Simulation summary

Task: estimate the r2SCAN+rVV10 result for glassy Ge0.1Sb0.25Se0.55S0.1 (remark: a learned potential made the glass).
Answer: mean Born charge (Ge) 2.66 e, mean Born charge (S) -1.90 e, mean Born charge (Sb) 3.06 e and mean Born charge (Se) -1.52 e

Q: What does r2SCAN+rVV10 give for glassy Al0.61P0.17B0.14Si0.08O1.71 (remark: a learned potential made the glass)?
A: The harmonic heat capacity (100 K) is 0.239 J/(g K), the harmonic heat capacity (150 K) is 0.404 J/(g K), the harmonic heat capacity (200 K) is 0.550 J/(g K), the harmonic heat capacity (250 K) is 0.672 J/(g K), the harmonic heat capacity (300 K) is 0.772 J/(g K) and the harmonic heat capacity (400 K) is 0.919 J/(g K).

Q: What does r2SCAN+rVV10 give for amorphous B51N35C14 at 2.341 g/cm³ (remark: a learned potential made the glass; this method failed its lab check; its conductivities tend to be low)?
A: The Allen-Feldman thermal conductivity at 300 K is 1.68 W/(m K) and the thermal diffusivity at 300 K is 0.815 mm²/s.

Q: What does DFT (r2SCAN) give for non-crystalline Zr0.3Cu0.2Ni0.2Nb0.15Ti0.15 (remark: a learned potential made the glass)?
A: The harmonic heat capacity (500 K) is 0.335 J/(g K) and the harmonic heat capacity (600 K) is 0.337 J/(g K).

Q: What does r2SCAN+rVV10 give for glassy In0.89Si0.11O1.555 (remark: a learned potential made the glass)?
A: The mean Born charge (In) is 3.25 e, the mean Born charge (O) is -2.10 e and the mean Born charge (Si) is 3.24 e.

Q: What does r2SCAN+rVV10 give for amorphous As29Ge16Si13Te42 (remark: a learned potential made the glass)?
A: The harmonic heat capacity (500 K) is 0.269 J/(g K) and the harmonic heat capacity (600 K) is 0.271 J/(g K).

Task: estimate the r2SCAN+rVV10 result for amorphous Si52H48 at 2.115 g/cm³ (remark: a learned potential made the glass; this method failed its lab check; its conductivities tend to be low).
Answer: Allen-Feldman thermal conductivity (600 K) 0.663 W/(m K)

Q: What does a learned potential give for amorphous Si₀.₆₂Ta₀.₃₈Ox?
A: The density is 4.005 g/cm³, the number density is 63.470 atoms/nm³ and the mean coordination of the cations is 4.449.

Q: What does r2SCAN+rVV10 give for glassy Zr0.61Si0.39O2 (remark: a learned potential made the glass)?
A: The mean Born charge (O) is -2.20 e, the mean Born charge (Si) is 3.57 e and the mean Born charge (Zr) is 4.92 e.

Task: estimate the DFT (r2SCAN) result for Ir substituting for Hf (Ir_Hf) in glassy Hf–O (33.3 at.% Hf and 66.7 at.% O) (site-to-site average) (remark: the same calculation in HSE06 failed its lab check; a learned potential made the glass).
Answer: transition level above valence band (+1/0) 1.16 eV, transition level above valence band (0/-1) 1.84 eV, transition level above valence band (-1/-2) 2.93 eV, transition level above valence band (-2/-3) 2.84 eV and transition level above valence band (-1/-3) 2.89 eV

Q: What does r2SCAN+rVV10 give for glassy SiAlOxNy (Si:Al = 69:31, O:N = 50:50) (remark: a learned potential made the glass)?
A: The density is 2.96 g/cm³.

Q: What does r2SCAN+rVV10 give for amorphous Al38Zr24Ta21Nb17 oxide (remark: a learned potential made the glass; this method failed its lab check; its conductivities tend to be low)?
A: The Allen-Feldman thermal conductivity (100 K) is 0.407 W/(m K), the Allen-Feldman thermal conductivity (150 K) is 0.591 W/(m K), the Allen-Feldman thermal conductivity (200 K) is 0.730 W/(m K), the Allen-Feldman thermal conductivity (250 K) is 0.832 W/(m K), the Allen-Feldman thermal conductivity (400 K) is 1.00 W/(m K) and the Allen-Feldman thermal conductivity (500 K) is 1.06 W/(m K).

Q: What does r2SCAN+rVV10 give for glassy Ge–Te–Se (20 at.% Ge, 30 at.% Te and 50 at.% Se) (remark: a learned potential made the glass; this method failed its lab check; its conductivities tend to be low)?
A: The Allen-Feldman thermal conductivity (100 K) is 0.115 W/(m K), the Allen-Feldman thermal conductivity (150 K) is 0.121 W/(m K), the Allen-Feldman thermal conductivity (200 K) is 0.123 W/(m K), the Allen-Feldman thermal conductivity (250 K) is 0.124 W/(m K), the Allen-Feldman thermal conductivity (400 K) is 0.125 W/(m K) and the Allen-Feldman thermal conductivity (500 K) is 0.125 W/(m K).

Q: What does r2SCAN+rVV10 give for amorphous Al54Hf46 oxynitride with 5% N (remark: a learned potential made the glass)?
A: The electronic dielectric constant is 3.69 and the static dielectric constant is 14.5.

Task: estimate the r2SCAN+rVV10 result for glassy As0.08Sb0.6S0.32 (remark: a learned potential made the glass; this method failed its lab check; its conductivities tend to be low).
Answer: Allen-Feldman thermal conductivity (100 K) 0.152 W/(m K), Allen-Feldman thermal conductivity (150 K) 0.162 W/(m K), Allen-Feldman thermal conductivity (200 K) 0.166 W/(m K), Allen-Feldman thermal conductivity (250 K) 0.168 W/(m K), Allen-Feldman thermal conductivity (400 K) 0.171 W/(m K) and Allen-Feldman thermal conductivity (500 K) 0.171 W/(m K)

Q: What does DFT (r2SCAN) give for amorphous Al59Na30Ti11 oxide (remark: a learned potential made the glass)?
A: The static dielectric constant is 7.991.

Q: What does r2SCAN with HSE06's shift give for amorphous Si26Ag23Se51 (remark: a learned potential made the glass; this method failed a lab check: Tauc gap, between like materials)?
A: The calculated Tauc gap is 1.657 eV.

Q: What does DFT (r2SCAN) give for glassy Hf0.67La0.23Ba0.1O1.785 (remark: a learned potential made the glass)?
A: The static dielectric constant is 18.861.

Task: estimate the r2SCAN with HSE06's shift result for amorphous Zr52Ge48 oxide (remark: a learned potential made the glass).
Answer: calculated Tauc gap 5.312 eV and refractive index at 633 nm 1.950

Task: estimate the r2SCAN+rVV10 result for glassy Zn0.64Sn0.29Ga0.07O1.325 (remark: a learned potential made the glass; this method failed its lab check; its conductivities tend to be low).
Answer: Allen-Feldman thermal conductivity (600 K) 0.905 W/(m K)

Q: What does r2SCAN+rVV10 give for glassy Zn0.6Ga0.15Sn0.14In0.11O1.27 (remark: a learned potential made the glass)?
A: The electronic dielectric constant is 4.21 and the static dielectric constant is 13.3.

Task: estimate the r2SCAN+rVV10 result for amorphous Ge27In15Te58 (remark: a learned potential made the glass).
Answer: harmonic heat capacity (500 K) 0.223 J/(g K) and harmonic heat capacity (600 K) 0.223 J/(g K)

Q: What does r2SCAN+rVV10 give for glassy Si–C–H (22 at.% Si, 57 at.% C and 21 at.% H, mass density 2.175 g cm⁻³) (remark: a learned potential made the glass; this method failed its lab check; its conductivities tend to be low)?
A: The Allen-Feldman thermal conductivity (100 K) is 0.362 W/(m K), the Allen-Feldman thermal conductivity (150 K) is 0.551 W/(m K), the Allen-Feldman thermal conductivity (200 K) is 0.687 W/(m K), the Allen-Feldman thermal conductivity (250 K) is 0.784 W/(m K), the Allen-Feldman thermal conductivity (400 K) is 0.943 W/(m K) and the Allen-Feldman thermal conductivity (500 K) is 0.995 W/(m K).

Q: What does r2SCAN+rVV10 give for glassy Ge0.33Si0.08Se0.29S0.3 (remark: a learned potential made the glass)?
A: The harmonic heat capacity (500 K) is 0.409 J/(g K) and the harmonic heat capacity (600 K) is 0.414 J/(g K).

Task: estimate the r2SCAN+rVV10 result for glassy Si–C–N–H (54 at.% Si, 11 at.% C, 21 at.% N and 14 at.% H, mass density 2.229 g cm⁻³) (remark: a learned potential made the glass).
Answer: Young's modulus 118.288 GPa, mean bond length 2.012 Å, formation energy -0.199 eV/atom and pressure -2.924 GPa

Q: What does r2SCAN+rVV10 give for glassy In0.14Si0.19As0.07Se0.6 (remark: a learned potential made the glass)?
A: The density is 4.112 g/cm³, the Young's modulus is 18.925 GPa, the mean coordination is 2.897, the mean bond length is 2.446 Å and the formation energy is -0.407 eV/atom.

Task: estimate the DFT (r2SCAN) result for Ti substituting for Ge (Ti_Ge) in glassy Ge–O (33.3 at.% Ge and 66.7 at.% O) (site-to-site average) (remark: the same calculation in HSE06 failed its lab check; a learned potential made the glass; only 3 of 6 sites gave a value).
Answer: transition level above valence band (0/-2) 4.10 eV

Q: What does hybrid DFT (HSE06) give for Nb substituting for Ta (Nb_Ta) in glassy Ta–O (28.6 at.% Ta and 71.4 at.% O) (site-to-site average) (remark: this method failed its lab check; a learned potential made the glass; often metastable)?
A: The transition level above valence band (-1/-2) is 4.88 eV and the transition level below conduction band (-1/-2) is 0.00 eV.

Q: What does r2SCAN+rVV10 give for amorphous Ta55Ba19Ge15Si11 oxide (remark: a learned potential made the glass)?
A: The Cahill-Pohl minimum thermal conductivity at 300 K is 0.67 W/(m K), the Cahill-Pohl minimum thermal conductivity at high temperature is 0.72 W/(m K), the longitudinal speed of sound is 3.76 km/s and the transverse speed of sound is 2.07 km/s.

Q: What does DFT (r2SCAN) give for non-crystalline Fe0.73Nb0.1Si0.17 (remark: a learned potential made the glass)?
A: The harmonic heat capacity (100 K) is 0.233 J/(g K), the harmonic heat capacity (150 K) is 0.321 J/(g K), the harmonic heat capacity (200 K) is 0.369 J/(g K), the harmonic heat capacity (250 K) is 0.396 J/(g K), the harmonic heat capacity (300 K) is 0.412 J/(g K) and the harmonic heat capacity (400 K) is 0.430 J/(g K).

Q: What does hybrid DFT (HSE06) give for Mo on Al's site in amorphous HfAl2O5 (mean over sites) (remark: this method failed its lab check; a learned potential made the glass)?
A: The transition level above valence band (+3/+2) is 1.57 eV, the transition level below conduction band (+3/+2) is 4.16 eV, the transition level above valence band (+2/+1) is 2.51 eV, the transition level below conduction band (+2/+1) is 3.22 eV, the transition level above valence band (+1/0) is 3.37 eV and the transition level below conduction band (+1/0) is 2.36 eV.

Q: What does hybrid DFT (HSE06) give for glassy Al0.36Si0.36Ta0.28O1.96 (remark: a learned potential made the glass)?
A: The calculated gap with tail states is 5.123 eV.